At the ωB97X-D3(BJ) level, the gas-phase silylation Pt(MeCp)(CH3)3 + SiH4 → Pt(MeCp)(SiH3)(CH3)2 + CH4 shows a length of the newly formed Pt–Si bond in the first product of 2.28 angstrom, a Mayer's bond order for the new platinum-silicon bond in the first-listed product of 0.97, a charge on Pt in the first product from Hirshfeld population analysis of 0.40 e, a H-C bond length in the second product (bond formed by the reaction) of 1.10 angstrom and a MBO of the newly formed H–C bond in product 2 of 1.00.